First-principles data

the gas-phase reaction AlMe3(py) → AlMe3 + pyridine, py: pyridine | ωB97M-V//PBE0-D3(BJ) (remark: this method missed its lab check) | ΔH_diss(298 K) of the bond 108.1 kJ mol⁻¹ | ΔG_rxn at 298 K and 1 bar 58 kJ mol⁻¹ | ΔG_rxn at 500 K and 1 bar 25 kJ mol⁻¹ | ΔG_rxn at 700 K and 1 bar -7 kJ mol⁻¹
reactant complex of the gas-phase abstraction Ir(acac)(CO)2 + CH3 → Ir(CH3C(O)CHC(CH2)O)(CO)2 + CH4, doublet; acac: acetylacetonate | r²SCAN-D4//ωB97X-D3(BJ) (remark: not checked against measurements) | relative enthalpy at 298 K (vs. separated reactants) -4.1 kJ mol⁻¹
rutile TiO2 supercell (8 formula units) with 1 Ca and 2 Ta substituting for Ti atoms, most stable of the configurations tested, unstressed, monoclinic Cm, axes as in ideal rutile with a ≤ b | DFT (LDA) (remark: not checked against measurements) | cell parameter a 4.664 angstrom | b lattice parameter 4.664 angstrom | c lattice parameter 3.021 angstrom | cell volume divided by the number of formula units 32.85 Å^3 | largest deviation of α, β or γ from 90° 1.3 deg
(201) twin domain boundary in β-Ga2O3 | DFT-HSE06 (remark: from thin grains and few k-points, so it can be tenths of an eV off; may depend on the cell's size) | calculated band gap E_g 3.89 eV | E_HO − E_VBM(bulk) 0.29 eV | lowest unoccupied level measured from the bulk CBM -0.01 eV
InGaZnO4 (indium gallium zinc oxide) (P2/m, No. 10), Zn_In, cation-ordered structure, lowest-energy configuration for each charge state | DD-r²SCAN (remark: the supercell may bias an open shell's anisotropy; not checked against measurements) | dΔE_f/dε for (001) in-plane biaxial strain (positive in tension), q = +1, ε_F = 0 at the VBM 92 meV/% | strain sensitivity of the charged-state formation energy at the VBM, q = +1, uniaxial tensile stress along [100], signed per unit tensile strain 47 meV/%
wurtzite GaN with B on 25% of the cation sites, stress-free, one quasi-random Ga36B12N48 cell | r²SCAN+rVV10 (remark: not checked against measurements) | unit-cell parameter a 3.019 angstrom | c-axis lattice constant 4.964 angstrom
clean TiN(100), reaction [C2H3O2]* + Mo(cht)(CO)3 → [C2H3O2]Mo(cht)(CO)2* + CO (Mo(cht)(CO)3 = tricarbonyl(cycloheptatriene)molybdenum) at a full inhibitor layer of acetic acid (bound by AcOH → C2H3O2* + ½ H2; 5.6 per nm²), less one molecule per cell,, simulation cell cross-section 1.78 nm² | optB88-vdW//r²SCAN+rVV10 (remark: not checked against measurements; a spectator ligand has slipped on or left its metal; an unconfirmed saddle) | E_TS relative to the separated reactants 1.26 eV | activation energy from the adsorbed state 2.52 eV
CuAu-type In0.5Ga0.5As, migration of the Zr interstitial, an ordered alloy, path: the lowest for long-range travel within one plane, charge +2 | DFT-HSE06 (remark: not checked against measurements) | E_m 1.18 eV | volume of migration, defined as +∂E_m/∂p -7.9 Å^3 | biaxial strain sensitivity of the activation energy for migration, (001) plane, tension positive 52 meV/% | minimum strain derivative of the migration barrier over orientations, for tensile strain under uniaxial stress along [100] of the tetragonal cell 16 meV/% | (∂E_m/∂ε)_max over orientations, uniaxial stress along [100] in the tetragonal setting, tension positive 35 meV/%